DFT results

Task: estimate the RPBE//r²SCAN+rVV10 result for the etch step (*O)2SiF2 + CF3(g) → (*O)SiF2(CF3) + *O• (CF3• breaking the Si-O back bond, from the Si side; once the site has reacted with 1 HF) on α-cristobalite SiO2(101) with a surface fluorine density of 4.9 nm⁻² (in-plane cell area of 1.63 nm²) (remark: not checked against measurements).
Answer: ΔE_ads prior to reaction (< 0 when bound) 0.13 eV and reaction energy from separated reactants to product 2.21 eV

Task: estimate the ωB97M-V//r²SCAN+rVV10 result for the etch step (*Ge)3GeBr + HF(g) → (*Ge)3GeF + HBr(g) (HF replacing Br) on Ge(111) covered by 1 ML Br (one per top Ge atom) (cell area 1.25 nm²) (remark: not checked against measurements).
Answer: ΔE_ads before reaction (negative if bound) -0.18 eV, overall reaction energy, separated reactants to separated products 0.57 eV, energy of the adsorbed products relative to the separated reactants, before desorption 0.30 eV and product desorption energy 0.27 eV